Calculated properties

Calculations on intact adsorbed WF6 on amorphous Si3N4 with 4.3 NH2 and 4.3 NH per nm² (coverage 0.86 per nm²) with r²SCAN on r²SCAN+rVV10 geometries (remark: one small patch, and a learned potential made the glass; the surface is metastable, as it has a lower form; partly dissociated, with a bond stretched by over 18%) yield an adsorbate-induced vacuum level shift relative to the adsorbate-free surface of 1.16 eV.
With transition-state theory on RPBE//r²SCAN+rVV10, we obtain for the etch step (*O)3SiH + H2O(g) → (*O)3Si(OH) + H2(g) (H2O replacing H) on α-cristobalite SiO2(101) with 4.9 Si-H per nm² (1.63 nm² cell) (remark: r2SCAN+rVV10 missed its lab check on barriers) a decadic logarithm of the barrier-crossing frequency per vacant site in s⁻¹ from the gas at 1 Torr and 25 °C of -26.6, a decadic logarithm of the barrier-crossing frequency per vacant site in s⁻¹ from the gas at 1 Torr and 250 °C of -14.3 and a decadic logarithm of the barrier-crossing frequency per vacant site in s⁻¹ from the gas at 1 Torr and 600 °C of -7.6.
Calculations on the Coᵢ defect in 3C-SiC in F-43m with HSE06 (remark: a lower state may be missing; a charge may not be stable; this method missed its lab check) yield a max. stable charge state q of 2 e.
With r²SCAN with semicore states, we obtain for a Ga atom (bonded to 4 O at 1.83 to 1.88 Å) in amorphous In-Ga-Zn oxide (In:Ga:Zn = 2:1:1) (defect-free, quenched sample 3) (remark: such values missed their lab check; a learned potential made the glass) a nuclear quadrupole coupling constant C_Q of ⁷¹Ga of -14.8 MHz.
With r²SCAN ΔSCF on r²SCAN+rVV10 geometries, we obtain for an O atom (bonded to C and Si; one of 2 alike) of intact adsorbed Si(OEt)4 on monoclinic HfO₂(-111) hydroxylated to 2.3 bridged and 2.3 terminal OH groups/nm² (at a coverage of 0.76/nm²) (remark: not checked against measurements) an O 1s core-level shift (CLS) referenced to O bonded to C and Si in gas-phase tetraethoxysilane of -1.20 eV, an initial-state part of the O 1s shift (relative to O bonded to C and Si in gaseous Si(OEt)4) of -0.14 eV and a final-state (screening) part of the O 1s shift (relative to O bonded to C and Si in gaseous Si(OEt)4) of -1.06 eV.
With rev-vdW-DF2//r²SCAN+rVV10, we obtain for the reaction SiH3CH3(g) → SiH2CH3* + H* (dissociative adsorption; SiH2CH3 goes to the Ge atom and H to the B atom) at the two atoms of one dimer (bare Ge and bare B) on clean Ge(001)-(2×1) (in-plane supercell area 2.56 nm²) (remark: not checked against measurements) a reaction energy ΔE, separated reactants → product of -1.51 eV.
With rev-vdW-DF2//r²SCAN+rVV10, we obtain for the reaction OH* + HexSH → C6H13S* + H2O (HexSH = hexanethiol) on amorphous Al2O3 with 7.2 OH per nm² (1.11 nm² cell) (remark: not checked against measurements; one patch of a glass that a learned potential made; the product isn't quite the equation's; the slab has a lower form) a net reaction energy with reactants and products at infinite separation of -0.14 eV.
Calculations on the reaction Ru(dmbd)(CO)3* → Ru(CO)3* + dmbd* on Ru(0001) precovered with 0.6 dmbd per nm² (1.59 nm² cell, dmbd: 2,3-dimethylbutadiene) with harmonic transition-state theory on r²SCAN+rVV10//rev-vdW-DF2 (remark: the same calculation in rev-vdW-DF2 missed its lab check on clean surfaces' barriers; DFT didn't follow the whole path; may be too fast, as any rise to the separated fragments isn't counted) yield a log10 of the reactive sticking coefficient at 300 °C, neglecting site blocking by the layer of 0.0.
With LAK on r²SCAN geometries, we obtain for a Zn atom (bonded to 4 O at 1.87 to 2.12 Å) in amorphous InGaZnO₄ cooled from the melt at 270 K/ps (pristine, quenched model 5) (remark: such values missed their lab check; a learned potential made the glass) a nuclear quadrupole coupling constant C_Q of ⁶⁷Zn of 31.1 MHz.
Calculations on tetragonal Ti₂ReB₂ in P4/mbm (r2SCAN-relaxed structure) with HSE06 + Boltzmann transport with a constant mean free path (remark: the same calculation in r2SCAN missed its lab check; so anisotropic that a polycrystal's value can lie far from the mean) yield a 295 K Hall concentration (unsigned, from the mean Hall coefficient) of 2.55 ×10²² cm⁻³ and a μ_H(295 K) per nm of mean free path of 1.25 cm²/(V s).
Calculations on the reaction Mo(NMe2)4 → C8H23MoN4* + H* (by C-H scission; Mo(NMe2)4 = tetrakis(dimethylamido)molybdenum) on clean C54-TiSi₂(001) surface (in-plane cell area 1.57 nm²) with r²SCAN+rVV10 (remark: this method missed its lab check on barriers; other bonds change too; the slab has a lower form) yield a transition-state energy relative to the adsorbed state of 0.75 eV and a transition-state energy relative to the separated reactants of -3.79 eV.
Calculations on the reaction GaMe3 → GaMe2* + Me* (dissociative adsorption) on bare Si(100), with buckled dimers (p(2×2)) (1.18 nm² cell) with RPBE//r²SCAN+rVV10 (remark: not checked against measurements) yield an adsorption energy E_ads of the reactant (negative = exothermic) of 0.22 eV and a product energy relative to the isolated reactants of -1.90 eV.